Simulation summary

Crystal, Space group, System, Method, Remark, Result, measured
alpha-quartz SiO₂, "P3₁21, trigonal", -, DFT-PBE, -, lowest q = 0 optical phonon frequency ν_opt (minus sign if imaginary) 115.5 1/cm; mean clamped-ion dielectric constant 2.418; zero-frequency electronic refractive index (directional average) 1.555; optical anisotropy Δn (n_e − n_o) 0.010, "electronic permittivity 2.4 (α-quartz), refractive index 1.544 (quartz, optical frequencies), size of the birefringence 0.009 (quartz, approximate value)"
MoHf₂CN₂, "P-3m1, trigonal", -, DFT-PBE, -, volume per atom 11.4 Å³ per atom, -
TaAlO₄, "C2/m, monoclinic", -2.25% [010] uniaxial strain, PET-MAD-S 1.6 (machine-learned potential), -, strain energy 5.691 meV/atom; uniaxial stress (tension positive) -6.936 GPa, -
BiPdLaSb, "P4/nmm, tetragonal", lattice parameters set to LaAgBiSb values, DFT-PBE, -, average DOS within approximately ±0.2 eV of the Fermi level 0.745 states/eV per atom, -
SbB₇N₈, "Pmm2, orthorhombic", lattice parameters set to AlB₇N₈ values, DFT (LDA), -, calculated electronic band gap 0.00 eV, -
Ga₇As₂Sb₅, "R3m, rhombohedral", -, DFT-PBE, -, mass per unit volume 5.239 g cm⁻³; mean NN distance 2.602 Å; lattice parameter a 4.309 Å; unit-cell edge length c 73.74 Å; Ga-site bond length averaged over the 4 nearest neighbours 2.638 Å, -
CdV2Se4, Fd-3m, on the lattice of CdCr2Se4, SCAN, -, average DOS within approximately ±0.4 eV of the Fermi level 0.695 states/eV per atom; spin polarization near E_F 97.65 %; largest single-site spin moment (m_max) 2.017 Bohr magnetons, -
Ga₅As₄Sb, "Imm2, orthorhombic", +1.5% (010) biaxial strain, DFT-PBEsol, doubtful: the gap is so narrow that the bands may be crossed or inverted, calculated lowest direct bandgap 0.019 eV, -
NiMnCaP₂, "I-4m2, tetragonal", -, DFT-PBE, -, average DOS within approximately ±0.2 eV of the Fermi level 0.557 states/eV per atom, -
Hg₃S₂Te, "C2, monoclinic", "+3.6% biaxial strain parallel to (100), zero out-of-plane strain", DFT-HSE06, -, calculated electronic band gap 1.40 eV, -
Al₂GaIn₃Sb₆, "P-4m2, tetragonal", +1% (001) biaxial strain, MACE-MPA-0 (machine-learned potential), -, volume per atom 33.1 Å³ per atom, -
Nb₂Hg₂O₇, "Fd-3m, cubic", -0.5% (001) biaxial strain, HSE06+D3(BJ)-ATM, -, calculated electronic band gap 2.09 eV, unstrained Nb2Hg2O7 (Fd-3m): band gap 1.8 eV
HfZrW2Mo2, Imm2, at 9 GPa, rev-vdW-DF2, -, average DOS within approximately ±0.2 eV of the Fermi level 0.476 states/eV per atom, -
Zn₃MgS₃Se, "R3m, rhombohedral", -, mBJ, -, electron band mass 0.27 m0, -
VNbO₄, "I4₁md, tetragonal", "under uniaxial strain of -4.5% in the [001] direction, other dimensions fixed", DFT-PBE, -, average DOS within approximately ±0.4 eV of the Fermi level 0.392 states/eV per atom; spin polarization near E_F 45.26 %; largest single-site spin moment (m_max) 1.409 Bohr magnetons, -
Mo₂LiNaO₄, "C2/m, monoclinic", -0.8% (100) biaxial strain, DFT-PBE, doubtful, average DOS within approximately ±0.2 eV of the Fermi level 0.110 states/eV per atom, -
Li5SbO5, C2/m, "+3% uniaxial strain along [001], other dimensions held", GLLB-SC, -, calculated electronic band gap 5.68 eV, -
ZrTiV2O8, C222, -1% uniaxial strain along [100], PET-OMat-S (machine-learned potential), -, strain energy 0.520 meV/atom; uniaxial stress (tension positive) -1.352 GPa, -
PbPS₃, -, 2D sheet, DFT-PBEsol, -, calculated lowest direct bandgap 1.985 eV, -
Mn6AgZnN2, P4/mmm, +3% uniaxial strain along [110], RPBE, -, total magnetic moment per atom 1.16 μ_B/atom, -
YCu4Al8, I4/mmm, -, PET-OMat-S (machine-learned potential), -, volume per atom 15.3 Å³ per atom, -
MoWN₂, "Imm2, orthorhombic", -, SCAN, -, volume per atom 10.1 Å³ per atom, -
W2RhCo5, Amm2, "+3% biaxial strain in the (100) plane, other dimensions held", PET-OMat-S (machine-learned potential), -, mean in-plane normal stress in the tension-positive convention 15.75 GPa, -
AuGaSSe, Cm, "+1% biaxial strain in the (001) plane, other dimensions held", PBE+D4, doubtful, average DOS within approximately ±0.2 eV of the Fermi level 0.126 states/eV per atom, -